Simulation summary

Mg2TeSe (P4/mmm) | r2SCAN | cell volume per atom 24 A^3/atom
V₆AlGe (Pm3̄) | r2SCAN | cell volume per atom 13 A^3/atom